{"compound": "F_O at the (101) twin boundary in monoclinic HfO2", "system": "O site at 1.5 Å from the boundary plane, net charge +1, 1 solute/0.82 nm²", "method": "r2SCAN", "remark": "not checked against measurements; no finite-size charge correction", "segregation energy from a substitutional site in bulk HfO2 (negative if bound) [eV]": -0.07}